Formula & Symmetry & Case & lab value & Theory & Result \\
\hline
BiSbI$_{2}$ & C2/m, #12 & - & - & r²SCAN+rVV10 & magnetic moment 0.00 μ_B/atom \\
Rb$_{2}$NaY(BO$_{3}$)$_{2}$ & P$\bar{3}$m1, #164 & - & - & HSE06 & calculated direct band gap 5.41 eV; theoretical density 3.96 g cm⁻³; formation energy with respect to competing phases 2 meV/atom \\
TiO2(B) & C2/m & temperature: 300 & TiO2 (phase not stated): thermal conductivity 3.4 W/(m K) (ceramic, commercial substrate) & Boltzmann equation in r²SCAN & orientationally averaged κ$_{lat}$ at 300 K from r2SCAN 8.7 W/m-K; smallest eigenvalue of the κ$_{L}$ tensor at 300 K (r2SCAN-BTE) 7.35 W/m-K; highest-to-lowest directional ratio of lattice thermal conductivity κ$_{l}$ at 300 K obtained by solving the BTE with r2SCAN force constants 1.47; mean phonon Γ/ω at 300 K (r2SCAN BTE) 2.9 %; fraction of the phonon thermal conductivity carried by interband tunneling at 300 K (r2SCAN BTE) 8 % \\
ordered PdGa$_{0.5}$Al$_{0.5}$ & P4/mmm, #123 & - & - & r2SCAN & formation energy -0.72 eV/atom \\